DFT results

The band of the bend of OH bonded to three La (mixed with the bend of OH bonded to two La; the 4th highest in wavenumber of 6 such; 5 modes per cell) on hydroxylated hexagonal La2O3(0001), with 10.0 OH per nm² (1.2 nm² cell) was studied in r2SCAN+rVV10 (remark: not checked against measurements; one of several forms of this termination), where its IIR per cell (E ⊥ surface) equals 54 km/mol. the gas-phase ion-pair formation e⁻ + In(dmp) → In⁻ + dmp⁺ (rearranged) + e⁻ (dmp: 3-dimethylaminopropyl) was studied in r2SCAN-D4//ωB97X-D3(BJ) (remark: not checked against measurements; an atom's spin-orbit lowering may be too small), where its thermodynamic threshold energy at 0 K equals 6.99 eV. N segregant at the Ti-terminated Rh(111)/TiN(111) coincidence interface (solute coverage 1 atom per 1.00 nm², 16:13 coincidence cell, 13.9° rotation, TiN strained -0.4% and -0.4%) was studied in DFT (r2SCAN) (remark: not checked against measurements; an idealized interface, with no sites tried inside the TiN), where its solute trapping energy at the most stable trap site relative to an interstitial site in bulk Rh, negative if trapped equals -2.04 eV. an MFM capacitor at V = 0 (film: Pca21 Hf0.5Zr0.5O2 (111), both electrodes: Ru (0001)) (6 cation planes thick, ordered alloy, hcp Ru strained to fit the film, abrupt single-domain model, polarization counted from cubic fluorite, polarized from bottom to top, with one O vacancy just under cation plane 6 from the bottom (by its place in the cubic fluorite), on a site that is threefold in the bulk, one per 45 Å², neutral cell) was studied in RPBE on r2SCAN+rVV10 geometries (remark: not checked against measurements), where its uncorrected vacancy formation energy referenced to O2 at 0 K equals 4.35 eV. a substitutional nitrogen impurity (N_O) in low-density (5.24 g cm⁻³) amorphous InGaZnO4 (in place of an O atom that had two Ga neighbors at 1.80 and 1.87 Å and one Zn neighbor at 1.95 Å) was studied in HSE06 (relaxed in HSE06) (remark: a learned potential made the glass; not checked against measurements, and a related check on crystals missed; one site in one model), where its effective correlation energy U equals 0.90 eV. Within DLPNO-CCSD(T)/CBS//B3LYP-D4 plus ωB97M-V/SMD solvation with no outer waters and a literature proton hydration energy, C6H10N3O2⁺ = C6H9N3O2 + H⁺ in aqueous solution (ligand, in any protonation state: L-histidinate) (remark: the same calculation in ωB97M-V/SMD missed its lab check; the method's mean absolute error on like measurements is 3.2 log units) is found to have an ionisation constant pKa at 25 °C of 5.4. Within DFT (r2SCAN), H_O in a-GaZnO (Ga:Zn = 2:1) (charge -1, H coordinated by 2 Ga (1.68 Å, 1.94 Å), nearest-neighbour O of H at 2.46 Å) (remark: a learned potential made the glass; this method's wavenumbers just missed their lab check) is found to have a highest hydrogen mode frequency, harmonic of 1378 cm^-1 and a QB(H) of -0.49 e. Within LAK on r2SCAN geometries, an O atom (neighbours Zn at 2.01 Å (which has 4 O), Zn at 2.03 Å (4 O), Zn at 2.06 Å (5 O), In at 2.24 Å (4 O), Zn at 2.29 Å (5 O); 3.38 Å from the defect) at an O vacancy (charge +1; the missing O was bonded to 2 In and 2 Zn; nearest metals In at 1.8 Å, Zn at 2.3 Å, In at 2.6 Å, Zn at 3.2 Å and Zn at 3.3 Å) in indium zinc oxide (amorphous, 1 In per 3 Zn) (remark: not checked against measurements; a learned potential made the glass; it may ionize in a larger cell; this form is never the stable one in HSE06) is found to have a one-third of the trace of the ¹⁷O hyperfine tensor of -38.7 MHz, a principal ¹⁷O hyperfine coupling constant of smallest magnitude of -31.6 MHz, an intermediate-magnitude ¹⁷O A-tensor principal component of -31.8 MHz and a ¹⁷O HFC tensor principal value of greatest magnitude of -52.7 MHz. Within r2SCAN ΔSCF on r2SCAN+rVV10 geometries, an O atom (in C6H18N3O3Sn; bonded to H and O; donating an H bond to O) of the adsorbed product of the step O-Sn(NMe2)3* + O3 → O-Sn(NMe2)2(NMeCH2-OOOH)* (earlier: Sn(NMe2)4 binds at O-H and loses NMe2 as HNMe2) on OH-terminated α-cristobalite SiO2(101) bearing 4.9 single Si–OH groups per square nanometer (coverage 0.61 × 10¹⁴ cm⁻²) (remark: not checked against measurements; the product may have lower forms; less sure, as electrons probably drifted into a level that the hole pulls down) is found to have an O 1s core-level shift with respect to O bound to another O in gaseous O3 of -2.38 eV and a core-hole relaxation part of ΔEB(O 1s) w.r.t. O bound to a neighbouring O in gas-phase O3 of -1.38 eV. One CO molecule in hydrogenated amorphous silicon carbonitride (SiCN:H) with 21% H (modelled as Si46N32C26H28) was studied in rev-vdW-DF2 on r2SCAN+rVV10 geometries (remark: not checked against measurements; the glass is a bond-switching model; for the intact gas, which may also react with the glass; may be too low, as a cell with no path isn't counted; in some cells the gas reacts beyond the saddle, or counted from a lower form of the glass), where its overall diffusion barrier along the optimal minimum-energy path (MEP) through the glass, referenced to the lowest-energy site (3-cell median) equals 1.82 eV. Within r2SCAN with HSE06 band edges, a Pt_Al center in alpha-Al2O3 is found to have a ZPL energy for hole capture by the 0 charge state of 4.18 eV, a reorganization energy for hole capture by the q = 0 defect of 1.47 eV, a mean phonon energy of the q → q + 1 hole-capture transition with q = 0 of 74 meV, a S (Huang–Rhys, lower bound) for h⁺ capture at q = 0 of 20.0, a classical nonradiative hole-trapping barrier (defect charge 0 before capture) of 1.25 eV and a free-to-bound emission linewidth at room temperature (hole capture in charge state 0) of 0.82 eV. Within r2SCAN+rVV10, HfO2 with the monoclinic P21/c structure and dual cation substitution by Sc (6.25%) and W (3.12%) (fully relaxed, single Hf29Sc2WO64 SQS) (remark: not checked against measurements) is found to have a smallest pseudocubic lattice constant of 5.083 Å, an intermediate pseudocubic lattice parameter of 5.175 Å and a longest cell edge in the pseudocubic setting of 5.255 Å. InGaZnO4:Zr (R3m) at a doping concentration of 4.9×10²⁰ cm⁻³ (4% of Ga replaced) (Ga/Zn layer-ordered crystal, periodic neutral dopants, pristine r2SCAN cell, no SOC) was studied in DFT (r2SCAN) (remark: the same calculation in HSE06 missed its lab check), where its c-axis electron conductivity mass of the pristine host under equivalent rigid-band n-type doping equals 0.355 m_e and its optical mass tensor component normal to c for undoped host bands rigidly filled to the same electron density equals 0.354 m_e. Within r2SCAN+rVV10, ZnEt2 adsorbed on aminated monoclinic HfO2(001), with 3.8 bridging NH2 and 3.8 bridging OH per nm² (molecular adsorption, coverage 0.95 nm⁻²) (remark: the surface is metastable, as it has a lower form) is found to have a Q_Bader(adsorbate), net of -0.04 e and an E_vac(after adsorption) − E_vac(before adsorption) of 0.38 eV. Within detailed balance with unit sticking on r2SCAN+rVV10//rev-vdW-DF2, Al(CH3)2F/Rh(211) (remark: the same calculation in rev-vdW-DF2 missed its lab check on binding energies; some starts fell apart, so it may be short-lived; the slab's lower magnetic state isn't used) is found to have a log10 of the thermal desorption rate constant k_des in s⁻¹ at 200 °C of -11.5, a log10 of the thermal desorption rate constant k_des in s⁻¹ at 300 °C of -6.5 and a log10 of the thermal desorption rate constant k_des in s⁻¹ at 400 °C of -3.0. the reaction SiIN(CH3)2* → SiN(CH3)2* + I* on Si-terminated hexagonal MoSi2(10-11) was studied in harmonic transition-state theory on RPBE//rev-vdW-DF2 (remark: the surface itself rearranges; the saddle has no imaginary mode on a rigid slab), where its 300 °C reverse rate constant per site at unit coverages, log10(k/s⁻¹) equals 3.4.